Calculated properties

Crystal & System & Method & Remark & Arrhenius activation energy of molecular desorption (250 °C) [eV] & Log10 of the rate constant of molecular desorption in s⁻¹ (150 °C) & Log10 of the rate constant of molecular desorption in s⁻¹ (250 °C) & Log10 of the rate constant of molecular desorption in s⁻¹ (350 °C) \\
\hline
amorphous HfO2 with 6.7 OH/nm² & (cyclopentadienyl)tris(dimethylamido)hafnium adsorbed on a full inhibitor layer of 1-hexyne (bound by BuCCH + OH* → C6H9* + H2O; 5.0 per nm²), less one molecule per cell,, surface cell area 1.19 nm² & transition-state theory on optB88-vdW//r2SCAN+rVV10 & not checked against measurements; one patch of a glass that a learned potential made; with estimated vibrations & 1.03 & 6.8 & 9.2 & 10.7 \\